InPdSr(001) surface (#62), 12.7 Å thick by HSE06 (remark: doubtful: it includes the strain energy of another functional's geometry) → surface energy per unit area 0.8 J m-2
Nb2W2Mo (Fmm2), (010) surface, 6.8 Å film by LDA (remark: doubtful: it includes the strain energy of another functional's geometry) → surface energy per unit area 3.4 J m-2